Computed values

tetragonal SrTiO3(001) (TiO2 termination), clean at the outset, carrying 14.9 adsorbed HCl per nm², 1.21 nm² cell
functional: r2SCAN+rVV10
remark: a rebuilt layer, which a real surface needn't reach; from a provisional projection
average H–O ICOHP of added H bonded to 1 O: -9.03 eV
average H–O ICOBI of added H atoms coordinated to 1 O: 0.72

a-InGaZnO (In:Ga:Zn = 3:2:1), Zn atom (bonded to 4 O at 1.88 to 2.12 Å), defect-free, quenched sample 6
functional: r2SCAN with semicore states
remark: such values missed their lab check; a learned potential made the glass
C_Q(⁶⁷Zn): 30.6 MHz

a-InGaZnO (In:Ga:Zn = 5:1:3), In atom (bonded to 6 O; 3.44 Å from the defect) at an O vacancy holding one H (charge -1; as H on metal; the missing O was bonded to 3 In and 1 Zn; nearest metals In at 1.6 Å, In at 2.0 Å, Zn at 2.1 Å, In at 2.7 Å and In at 3.4 Å)
functional: r2SCAN meta-GGA
remark: such values missed their lab check, which had only other elements; a learned potential made the glass; it may ionize in a larger cell; metals trap two of the electrons, and in HSE06 such forms are almost never as stable as charge +1
quadrupole coupling constant C_Q of ¹¹⁵In: -192 MHz
quadrupolar asymmetry: 0.52

Sb-for-Nb substitution in amorphous NbN, mean over sites
functional: r2SCAN meta-GGA
remark: not checked against measurements; a learned potential made the glass; sites were chosen for an easy hop of the host's atom
impurity–vacancy binding energy with a neighboring V_Nb (positive values mean attraction): 0.23 eV

first intermediate along the aqueous acid-hydrolysis pathway, with H3O⁺, for the Si-O bond of Si(OH)F2-OSiH3 (SiO2 cluster), 4 further explicit waters, etchant at 1 mol/L, associative path; at this point: adduct
functional: ωB97M-V/SMD//B3LYP-D4
Si(central)–O(leaving) Wiberg index: 0.70
intrinsic atomic orbital (IAO) charge on the Si center: 1.99 e
IAO charge on the leaving O: -1.03 e

reaction Ni(tmeda)Cl2* → Ni(tmeda)Cl* + Cl* on Al/Ni-terminated NiAl(110) precovered with 21.9 Ni per nm², 1.64 nm² cell, tmeda: tetramethylethylenediamine
functional: harmonic transition-state theory on r2SCAN+rVV10//rev-vdW-DF2
remark: the same calculation in rev-vdW-DF2 missed its lab check on clean surfaces' barriers; may include the slab's own magnetism; the program warned about an electronic state; an adsorbed state may be short-lived; may be too fast, as any rise to the separated fragments isn't counted; may be bound too weakly, as this method favours another spin; further bonds break past the saddle
log10 of the forward rate coefficient in s⁻¹ at 200 °C: 12.4
log10 of the forward rate coefficient in s⁻¹ at 300 °C: 12.4
log10 of the forward rate coefficient in s⁻¹ at 400 °C: 12.5

4H-polytype SiC(0001) with an OH on every top-layer Si, reaction O-H* + Ti(NMe2)4 → O-Ti(NMe2)3* + HNMe2 (first ligand exchange), 0.98 nm² cell
functional: r2SCAN+rVV10
remark: not checked against measurements; includes a rearrangement after desorption; on the hexagonally stacked one of this polytype's two terraces
energy required to desorb the gaseous product: -0.22 eV

hexagonal La2O3, La-site Y adjacent to La-site Y (Y_La–Y_La), in its lowest form at each charge
functional: HSE06 hybrid DFT
remark: the supercell may bias an open shell's anisotropy; its two charges lie on unlike sites or axes; not checked against measurements
thermodynamic transition level ε(+1/0) relative to the valence band maximum at a hydrostatic volumetric strain of -1.5%: 0.515 eV
thermodynamic transition level ε(+1/0) relative to the valence band maximum at a hydrostatic volumetric strain of +1.5%: 0.602 eV
(+1/0) charge transition level above the VBM at -2% biaxial strain in the (001) plane: 0.424 eV
(+1/0) charge transition level above the VBM at +2% biaxial strain in the (001) plane: 0.575 eV
(+1/0) charge transition level above the VBM at -1% strain under uniaxial stress along [100], most favorable defect orientation: 0.508 eV
(+1/0) charge transition level above the VBM at +1% strain under uniaxial stress along [100], most favorable defect orientation: 0.551 eV

Hf0.5Zr0.5O2 in the tetragonal P42/nmc phase with 6.25% magnesium and 12.5% tantalum substitution on the cation sublattice, stress-free, one quasi-random Hf13Zr13Ta4Mg2O64 cell
functional: r2SCAN+rVV10
remark: the tetragonal cell is distorted, and is tetragonal only on average
average transverse effective charge Z*T of Ta: 6.25 e
average transverse effective charge Z*T of Hf: 5.26 e
average transverse effective charge Z*T of Zr: 5.37 e
average transverse effective charge Z*T of Mg: 2.33 e
average transverse effective charge Z*T of O: -2.62 e

bare AlN(10-10), ordered monolayer of the carboxylic acid C3H6O2 (R-COOH → RCOO* + H*, R = ethyl, H* on a surface anion), 3.24 molecules per nm², 1 per cell
functional: optB88-vdW on rev-vdW-DF2 geometries
remark: not checked against measurements
reaction energy per molecule relative to the uncoated surface and gas-phase molecules (negative = favorable): -4.84 eV

GaF3(01-12) with one added GaF3 unit, reaction Ga(PMe3)2* + 3 F* → GaF3(PMe3)2(g) at the added Ga atom (originally bonded to 6 F), 2.01 nm² cell
functional: rev-vdW-DF2//r2SCAN+rVV10
remark: not checked against measurements; a state may be metastable
desorption energy (E_des) of the etch product: 3.32 eV

diamond-cubic Ge (Fd-3m), Ga on a lattice site adjacent to S on a lattice site (Ga_Ge–S_Ge), at the measured lattice, charge 0, spin 1/2, about C3v symmetry, nucleus: Ga with 3 Ge at 2.43 Å and 1 S at 2.52 Å, part of the defect, 4.03 Å from the atom with the most spin
functional: DD-PBE0 on HSE06 geometries
remark: the cell is far too small for this state; sensitive to the k-mesh
∫(ρ↑ − ρ↓) dV over the atom's Voronoi cell: 0.012 electrons

dissociation of adsorbed Hf(NH)F3 into adsorbed Hf(NH)F2 and F on the Hf/N-terminated HfN(100) surface
functional: r2SCAN+rVV10//rev-vdW-DF2
remark: the same calculation in rev-vdW-DF2 missed its lab check
transition-state energy relative to the adsorbed reactant: 1.48 eV

van der Waals heterostructure of monolayer GaSe on polar monolayer Al2Se3 (α-In2Se3 structure), 1×1 on 1×1 cells, the polar layer strained to fit, as the polar layer's dipole switches from away from GaSe to toward it
functional: optB86b-vdW
remark: not checked against measurements
change in the vacuum-to-vacuum electrostatic potential difference, Δ(φ_above − φ_below): 3.407 V
ΔCBO (GaSe CBM − polar-layer CBM): -1.701 eV
Δ[⟨φ⟩(GaSe atoms) − ⟨φ⟩(polar-layer atoms)]: 1.671 V

Ru(cyclo[CH2CHCHCHCHCH]) adsorbed on Ru(10-15) precovered with 11.8 O per nm², 1.35 nm² cell
functional: rev-vdW-DF2
remark: the layer rearranges into a higher form than its reference, and a lower one may exist; the search may have missed a lower arrangement of the layer
net Bader charge of the adsorbate: 0.56 e
work function shift upon adsorption: -1.19 eV
highest harmonic vibrational frequency of the adsorbate: 3112 cm^-1

Si-doped InAlP2 (P-4m2, 1.4×10²¹ cm⁻³, 12.5% of In sites substituted), ordered alloy, periodic array of neutral dopants, at the undoped r2SCAN lattice, no spin-orbit coupling
functional: HSE06 on r2SCAN geometries
remark: this method missed its lab check; the sampled k-points may miss some valleys
electron optical effective mass (undoped host, same electron concentration, jellium background): 0.430 m_0
unscreened plasma energy Ep of the undoped host with an equal conduction-electron density on a uniform positive background: 2.09 eV

hydroxylated α-cristobalite SiO2(101) (single silanols, 4.9 OH/nm²), band of the symmetric N-C stretch of CH3 bonded to N (3 modes per cell) at the reacting site after the step Zr-O-H* + Hf(NMe2)4 → Zr-O-Hf(NMe2)3* + HNMe2 (earlier: ZrCl4 binds at O-H and loses Cl as HCl, then H2O replaces the grafted group's Cl with OH, releasing HCl (three times)), 1.6 nm² cell
functional: r2SCAN+rVV10
remark: such values missed their lab check in r2SCAN+rVV10; the product may have lower forms
harmonic wavenumber of the lowest mode in the band: 937 cm^-1
harmonic wavenumber of the highest mode in the band: 983 cm^-1

RuH2(PF3)3 + SiH4 → RuH3(SiH3)(PF3)3 (gas phase, oxidative addition)
functional: ωB97M-V//ωB97X-D3(BJ)
remark: this method missed its lab check on transition metals' reaction enthalpies; an atom bridges the metal and another atom in the product; the path may end in a higher isomer of the product
ΔrH(298 K): -110.3 kJ mol⁻¹
free enthalpy of reaction ΔrG at 100 °C and 1 bar: -54.1 kJ mol⁻¹
free enthalpy of reaction ΔrG at 200 °C and 1 bar: -38.6 kJ mol⁻¹
free enthalpy of reaction ΔrG at 300 °C and 1 bar: -23.3 kJ mol⁻¹
free enthalpy of reaction ΔrG at 400 °C and 1 bar: -8.0 kJ mol⁻¹

In-Ga-O in the amorphous phase (In:Ga at. ratio 3:1), O atom (bonded to 3 In and 1 Ga at 1.87 to 2.38 Å), defect-free, quenched sample 8
functional: r2SCAN with semicore states
remark: such values missed their lab check; a learned potential made the glass
¹⁷O C_Q: 4.36 MHz

zinc-blende BP (F-43m), Cd on B's site
functional: r2SCAN with HSE06 band edges
remark: this method missed its lab check
highest thermodynamically stable charge state: 1 e
lowest charge state that is stable: -1 e

initially bare GaN(10-10) surface at HBr coverage of 4.1 nm⁻², removal of one surface atom as NH3(g), 0.99 nm² cell
functional: HSE06//r2SCAN+rVV10
remark: not checked against measurements; an upper bound
energy cost of removal at the easiest site found, with any ligands abstracted from the surface: 5.75 eV

baddeleyite (ZrO2), interstitial N (N_i), net spin 0 μB at charge +1 and 1 μB at charge 0, in a metastable form at charge +1
functional: r2SCAN meta-GGA
remark: a lower electronic state was found; one charge is never the lowest (negative U); one vibration describes it poorly; such values missed their lab check
electron–phonon coupling strength (Huang–Rhys factor) in charge state +1, from the geometry of charge state 0: 35
effective phonon energy at charge +1, +1/0 configuration coordinate: 43 meV
effective phonon energy at charge 0, +1/0 configuration coordinate: 34 meV

O vacancy with 2 N in place of 2 O beside it near the interface of Al2O3 on Si(001), 0.2 Å into the amorphous Al2O3 from interface 1, the upper (001) face of Si against Al2O3
functional: HISS
remark: one site in one model; shallow levels aren't counted; includes a wider rearrangement of the stack; its rebonding leaves an atom further out short of a bond
preferred charge state for a Fermi level at the Si valence-band edge: 2 e
q at EF = E_CBM of Si: -2 e

HfO2(-111) (monoclinic, hydroxylated, 2.3 terminal OH nm⁻² + 2.3 bridging OH nm⁻²), Si atom (bonded to F and 3 C) of intact adsorbed SiMe3F, coverage 0.76 per nm²
functional: HSE06 ΔSCF on r2SCAN+rVV10 geometries
remark: its lab check passed, but had no case like this; at best metastable, as a reacted form is lower
EB(Si 2p3/2) (adsorbate-free surface E_vac = 0, calibrated to one experimental line): 107.15 eV

gas-phase protolysis Ir(CH2CHCHCH2)Cp + CH3OH → Ir(CH2CHCHCH2)(CH3O) + CpH
functional: PBE0-D3(BJ)//ωB97X-D3(BJ)
remark: the same calculation in ωB97M-V missed its lab check on transition metals' reaction enthalpies
ΔrH(298 K): 175.8 kJ mol⁻¹

In0.5Ga0.5As(110) surface carrying 8.2 adsorbed chlorine atoms per nm², with no adsorbates beforehand, 1.46 nm² cell
functional: r2SCAN+rVV10
remark: a rebuilt layer, which a real surface needn't reach; the alloy is an ordered stand-in; this method missed its lab check on level shifts
vacuum potential energy step change from the unmodified surface, relative to the deep-slab potential: 1.15 eV

cubic BAs (F-43m), B-site Mn (Mn_B), in its lowest form at each charge
functional: r2SCAN meta-GGA
remark: not checked against measurements
algebraically smallest eigenvalue of Pij, the elastic dipole tensor, in the 0 charge state (positive if the crystal expands): 8.2 eV
P2 (q = 0), elastic dipole tensor eigenvalue with P1 ≤ P2 ≤ P3 (positive for expansion): 17.2 eV
largest principal value of the elastic dipole tensor in charge state 0 (positive for lattice expansion): 17.2 eV

β-Si3N4(0001) slab with 6.0 Cl atoms and 6.0 NH groups per nm², recoil ejection of SiCl from the surface, kick along the outward normal to the group SiCl as a whole, which has 3 Si-N bonds to the surface and whose Si lies 1.80 Å below the highest atom, 1.50 nm² cell at 0 K, one trajectory after a recoil of 33.22 eV, the departing fragment being the kicked atoms with any ligands that hung on them, less any that have broken away
functional: r2SCAN molecular dynamics
normal-component kinetic energy of the leaving fragment at 5.39 fs: 30.80 eV
normal-component kinetic energy of the leaving fragment at 10.87 fs: 26.44 eV
normal-component kinetic energy of the leaving fragment at 16.49 fs: 22.51 eV
normal-component kinetic energy of the leaving fragment at 23.2 fs: 19.49 eV
normal-component kinetic energy of the leaving fragment at 29.08 fs: 17.99 eV
normal-component kinetic energy of the leaving fragment at 36.12 fs: 16.55 eV

wet-etch step in which aqueous F⁻ breaks the Si-H bond on silicon (modeled as the cluster Si(SiH3)3-H), 2 further explicit waters, etchant at 1 mol/L, associative path
functional: ωB97M-V/SMD//B3LYP-D4
remark: this method missed its lab check
overall free-energy barrier ΔG‡ (25 °C, largest climb from the reactants or any earlier minimum): 99.8 kJ mol⁻¹
common logarithm of the transition-state theory (TST) rate per bond per second in 1 molar etchant at 25 °C: -4.7
log10 k_Eyring (second order, per bond, k in L mol⁻¹ s⁻¹, dilute limit, 25 °C): -4.7

cubic Sc2O3 (Ia-3), F on O's site next to N on O's site, in its lowest form at each charge
functional: r2SCAN meta-GGA
remark: not checked against measurements
Ω_rel at q = 0: 3.4 Å3
(dE_f/dε_∥)_min over orientations, (001) biaxial strain, tension positive, q = 0: -44 meV/%
largest (most positive or least negative) strain derivative of the formation energy among defect orientations, (001) biaxial tension, q = 0: -39 meV/%
lowest slope of formation energy vs. tensile strain among defect orientations, uniaxial stress along [110], charge 0: -31 meV/%
dE_f/dε for uniaxial stress ∥ [110] (ε > 0 in tension, q = 0, max. over orientations): -3 meV/%

the gas-phase protolysis IrHF5 + H2 → IrH2F4 + HF
functional: ωB97M-V//ωB97X-D3(BJ)
remark: this method missed its lab check on activation energies; one step's saddle wasn't found in DFT; a far lower saddle may exist; strong spin-orbit coupling is left out
H(TS) − H(separated reactants) at 298 K, doublet path, step 1 of 2: 149.1 kJ mol⁻¹

ferroelectric LiTaO3, interstitial Ag (Ag_i)
functional: r2SCAN meta-GGA
remark: the guest may have taken a host atom's site
nearest-neighbour distance dNN of Ag (neighbour: O), charge +5: 2.01 Å
nearest-neighbour distance dNN of Ag (neighbour: O), charge +4: 2.03 Å
nearest-neighbour distance dNN of Ag (neighbour: O), charge +3: 2.13 Å
nearest-neighbour distance dNN of Ag (neighbour: O), charge +2: 2.12 Å
nearest-neighbour distance dNN of Ag (neighbour: O), charge +1: 2.18 Å